Calculations on the (001) K2 O26 Pd1 S8 surface (P-1, No. 2) (outermost layer O, subsurface O and K, from the bulk band edges) with DFT-HSE06 yield an electron affinity (EA) of 4.24 eV.
With DFT-HSE06, we obtain for the (11-1) Cu1 Ga1 Se1 Te1 surface (Cc, No. 9) (outermost layer Cu, subsurface Se, from the bulk band edges) an electron affinity (EA) of 3.90 eV.
With DFT-HSE06, we obtain for the (011) C2 O12 P2 Sn4 surface (P21/c, No. 14) (outermost layer O, subsurface SnO, P and SnO, from the bulk band edges) an electron affinity (EA) of 3.66 eV.
With DFT-r2SCAN, we obtain for the (100) O4 Pt1 Sn1 surface (I41md, No. 109) (outermost layer O, subsurface PtSnO2, from the bulk band edges) an electron affinity (EA) of 5.79 eV.